gaseous B(SiCl3)Cl2⁻, doublet, anion of: dichloro(trichlorosilyl)borane
functional: ωB97X-D3(BJ)
distance between the boron and silicon atoms: 1.905 Å
B–Cl interatomic distance (central atom to ligand): 1.807 Å
θ(Cl–B–Cl): 117 degrees
θ(Cl–B–Si): 121 degrees

gaseous B(SiCl3)Cl2⁺, doublet, cation of: dichloro(trichlorosilyl)borane
functional: ωB97X-D3(BJ)
distance between the boron and silicon atoms: 2.445 Å
B–Cl interatomic distance (central atom to ligand): 1.669 Å
θ(Cl–B–Cl): 140 degrees
θ(Cl–B–Si): 110 degrees